[r²SCAN] orthorhombic Ag1 O1 S1 Sb1 (Pbcm): Ag 4d orbital occupancy per atom = 9.8, silver 4d band centre (filled states only, valence band top at zero) = -3.80 eV, Sb 5s orbital occupancy per atom = 1.7, antimony 5s band centre (filled states only, valence band top at zero) = -7.53 eV, Sb 5p orbital occupancy per atom = 1.6, antimony 5p band centre (filled states only, valence band top at zero) = -4.44 eV
[r2SCAN+rVV10] NiCrTe4 (P2/m): Ni 3d orbital occupancy per atom = 8.8, centre of gravity of the occupied Ni 3d states with respect to the Fermi energy = -2.38 eV, Cr 3d orbital occupancy per atom = 4.9, centre of gravity of the occupied Cr 3d states with respect to the Fermi energy = -2.05 eV, Te 5s orbital occupancy per atom = 1.9, centre of gravity of the occupied Te 5s states with respect to the Fermi energy = -11.33 eV